We ran r2SCAN+rVV10 on the band of the O-H stretch of hydrogen-bonded OH bonded to Hf and Si (one mode per cell) at the reacting site after the step O-H* + (O)2Hf(NEtMe)2* → (O)3Hf(NEtMe)* + HNEtMe (earlier: Hf(NEtMe)4 binds at O-H and loses NEtMe as HNEtMe, then the grafted group loses NEtMe as HNEtMe to another O-H) on a-SiO2 surface at a coverage of 4.1 OH/nm² (1.5 nm² cell) (remark: one small patch, and a learned potential made the glass; the product may have lower forms) and found that its mean length of the stretching bonds is 0.974 Å, its Cartesian force constant between the bond's two atoms (along the bond) is 42.9 eV/Å² and its hydrogen-bond length from H to O is 1.88 Å.
We ran PBEsol on HSE06 geometries on the N–N complex (N_O–N_O) in polar orthorhombic HfO2 [Pca2_1] (charge +3, spin 1/2, on the O site with 3 Hf at a mean 2.10 Å and the O site with 4 Hf at a mean 2.18 Å, about C1 symmetry, nucleus: O with 4 Hf at 2.14 to 2.28 Å, 4.39 Å from the atom with the most spin) (remark: the electron may be partly the host's own; the sign means little, as η is near 1) and found that its quadrupole coupling eQVzz/h of ¹⁷O is -0.64 MHz.